We ran HSE06-D3(BJ)//r2SCAN+rVV10 on H2O adsorbed on a full inhibitor layer of bis(dimethylamino)dimethylsilane (bound by SiMe2(NMe2)2 + H* → SiC4H12N* + C2H7N; 1.8 per nm²) on amorphous Al2O3 surface with an OH density of 7.2 nm⁻² (surface cell area 1.11 nm²) (remark: r2SCAN+rVV10 missed its lab check on layers' densities and losses; one patch of a glass that a learned potential made; the slab has a lower form) and found that its molecular adsorption energy (negative if bound) is -0.73 eV. When HfCl4 adsorbed on a full inhibitor layer of dichlorodimethylsilane (bound by SiMe2Cl2 → SiC2H6* + 2 Cl*; 2.0 per nm²), less one molecule per cell, on clean W(110) surface (surface cell area 1.48 nm²) is calculated with rev-vdW-DF2//r2SCAN+rVV10 (remark: not checked against measurements; the inhibitors move aside, over an unknown barrier), the molecular adsorption energy (negative if bound) is -2.61 eV. When MoF6 adsorbed on a full inhibitor layer of acetylacetone (enol) (bound by Hacac → C5H7O2* + ½ H2; 3.4 per nm²) on pristine TiN(100) (surface cell area 1.78 nm²) is calculated with rev-vdW-DF2//r2SCAN+rVV10 (remark: not checked against measurements; its electronic state is in doubt; the adsorbed precursor is ionized, so this holds only at about one per cell), the molecular adsorption energy (negative if bound) is -1.72 eV. When methylsilane adsorbed on Si(100)-(2×1), with one Cl on each dimer atom (1.18 nm² cell) is calculated with HSE06-D3(BJ)//r2SCAN+rVV10 (remark: not checked against measurements), the molecular adsorption energy (negative if bound) is -0.23 eV. We ran r2SCAN+rVV10 on dichlorobis(cyclopentadienyl)hafnium adsorbed on a full inhibitor layer of acetic acid (bound by AcOH → C2H3O2* + ½ H2; 7.6 per nm²), less one molecule per cell, on bare Ru(0001) (1.57 nm² cell) (remark: not checked against measurements) and found that its molecular adsorption energy (negative if bound) is -0.49 eV. When tetrakis(dimethylamido)hafnium adsorbed on a full inhibitor layer of pyridine (bound by pyridine + H* → C5H6N*; 1.4 per nm²), less one molecule per cell, on amorphous TiO2 surface with an OH density of 4.1 nm⁻² (surface cell area 1.46 nm²) is calculated with HSE06-D3(BJ)//r2SCAN+rVV10 (remark: not checked against measurements; one patch of a glass that a learned potential made), the molecular adsorption energy (negative if bound) is -2.37 eV. When TaCl5 adsorbed on SiOCH, modeled as methylated amorphous SiO2 with 2.8 Si-CH3 and 1.4 OH per nm² (surface cell area 1.45 nm²) is calculated with optB88-vdW//r2SCAN+rVV10 (remark: not checked against measurements; one patch of a glass that a learned potential made; the slab may have a lower form), the molecular adsorption energy (negative if bound) is -1.02 eV. We ran rev-vdW-DF2//r2SCAN+rVV10 on RuO4 adsorbed on a full inhibitor layer of hexafluoroacetylacetone (enol) (bound by Hhfac → C5HO2F6* + ½ H2; 2.7 per nm²), less one molecule per cell, on clean Cu(111) surface (surface cell area 1.48 nm²) (remark: not checked against measurements) and found that its molecular adsorption energy (negative if bound) is -2.63 eV. We ran optB88-vdW//r2SCAN+rVV10 on (cyclopentadienyl)tris(dimethylamido)hafnium adsorbed on a full inhibitor layer of methanesulfonic acid (bound by MeSO3H + OH* → CH3SO3* + H2O; 4.2 per nm²), less one molecule per cell, on amorphous HfO2 surface with an OH density of 6.7 nm⁻² (surface cell area 1.19 nm²) (remark: not checked against measurements; one patch of a glass that a learned potential made; the reference layer relaxed to a lower form) and found that its molecular adsorption energy (negative if bound) is -1.13 eV. When MoCl5 adsorbed on a full inhibitor layer of acetylacetone (enol) (bound by Hacac + OH* → C5H7O2* + H2O; 3.0 per nm²), less one molecule per cell, on hydroxylated m-ZrO2(-111) slab carrying 4.5 bridging OH per nm² (surface cell area 1.33 nm²) is calculated with r2SCAN+rVV10 (remark: not checked against measurements; the reference layer relaxed to a lower form), the molecular adsorption energy (negative if bound) is -0.78 eV. When (dimethylamino)trimethylsilane adsorbed on bare CoSi2(111), ending in a Si-Co-Si trilayer (1.10 nm² cell) is calculated with optB88-vdW//r2SCAN+rVV10 (remark: not checked against measurements), the molecular adsorption energy (negative if bound) is -0.97 eV. When Mo(CO)6 adsorbed on amorphous InGaZnO4 surface with an OH density of 6.9 nm⁻² (surface cell area 1.16 nm²) is calculated with r2SCAN+rVV10 (remark: not checked against measurements; one patch of a glass that a learned potential made; the slab has a lower form), the molecular adsorption energy (negative if bound) is -0.75 eV. When bis(ethylcyclopentadienyl)ruthenium adsorbed on a full inhibitor layer of trichloro(propyl)silane (bound by Si(nPr)Cl3 + H* → SiC3H7Cl2* + HCl; 2.6 per nm²), less one molecule per cell, on amorphous Si3N4 with 4.3 NH2 and 4.3 NH per nm² (1.16 nm² cell) is calculated with rev-vdW-DF2//r2SCAN+rVV10 (remark: not checked against measurements; one patch of a glass that a learned potential made; the slab has a lower form), the molecular adsorption energy (negative if bound) is -0.67 eV. When MoOF4 adsorbed on clean (001) surface of C54-type TiSi2 (surface cell area 1.57 nm²) is calculated with optB88-vdW//r2SCAN+rVV10 (remark: not checked against measurements; a lower, reacted state exists; the slab has a lower form), the molecular adsorption energy (negative if bound) is -2.67 eV. When MoOCl4 adsorbed on a full inhibitor layer of (dimethylamino)trimethylsilane (bound by SiMe3(NMe2) → SiC5H14N* + ½ H2; 2.0 per nm²), less one molecule per cell, on clean Mo(110) surface (surface cell area 1.54 nm²) is calculated with rev-vdW-DF2//r2SCAN+rVV10 (remark: not checked against measurements), the molecular adsorption energy (negative if bound) is -6.56 eV. We ran HSE06-D3(BJ)//r2SCAN+rVV10 on (benzene)(1,3-cyclohexadiene)ruthenium adsorbed on a-MoO3 surface (4.1 OH nm⁻²) representing the native oxide of molybdenum (surface cell area 1.46 nm²) (remark: not checked against measurements; one patch of a glass that a learned potential made) and found that its molecular adsorption energy (negative if bound) is -1.64 eV.